{"compound": "Ba3Hf2TiO9", "space_group": "P-3m1", "system": "(10-12) surface, ending in half a plane of O over Ba3Hf2TiO3", "method": "r²SCAN", "specific surface energy [J m-2]": 1.41}